DFT results

Pb2TeO5 [C2/m, monoclinic] by DFT-PBE → calculated band gap 1.29 eV
ZnZrBr6 [R-3, rhombohedral] by DFT-PBEsol → density 4.848 g/cm³, mean distance to the nearest neighbour 2.606 Å, lattice constant a 6.517 Å, lattice constant c 17.77 Å, mean distance from the Zr site to its 6 nearest neighbours 2.618 Å